First-principles data

## CdHfCl6 (R3), two-dimensional crystal, layer count 2
LDA results
computed E_gap: 3.49 eV